First-principles data

Task: estimate the r2SCAN with semicore states result for an O atom (bonded to 1 In and 3 Zn at 1.93 to 2.16 Å) in melt-quenched amorphous InGaZnO4 (quench rate 3 K/ps) (defect-free, quenched sample 4) (remark: such values missed their lab check; a learned potential made the glass; the sign means little, as η is near 1).
Answer: ¹⁷O quadrupole coupling C_Q (eQV_zz/h) -2.41 MHz

Q: What does CCSD(T)//ωB97X-D3(BJ) give for the gas-phase dissociative electron attachment e⁻ + In(NMe2)2 → In(NMe2)⁻ + NMe2 (remark: not checked against measurements)?
A: The thermochemical onset at 0 K is 0.51 eV.